Q: What does HSE06+D3(BJ) give for Ba2BiSb3O8 [#8] (remark: doubtful: it includes the strain energy of another functional's geometry)?
A: The excess enthalpy over a mechanical mixture of C2/m BaBi2O4 and C2/m BaSb2O4 is -1.050 meV/atom.

Q: What does PBEsol+D3 give for BaBiSbO4 [#12] (remark: doubtful: it includes the strain energy of another functional's geometry)?
A: The excess enthalpy over a mechanical mixture of C2/m BaBi2O4 and C2/m BaSb2O4 is -0.744 meV/atom.

Q: What does PBEsol+D3 give for Ba2Bi3SbO8 [#8] (remark: doubtful: it includes the strain energy of another functional's geometry)?
A: The excess enthalpy over a mechanical mixture of C2/m BaBi2O4 and C2/m BaSb2O4 is 3.965 meV/atom.